Computed values

[r²SCAN] Cs5KTi2O7 in Pc: ΔH_f = -2.40 eV per atom
[HSE] rhombohedral AlCr(BO3)2 in R-3: calculated minimum direct band gap = 5.16 eV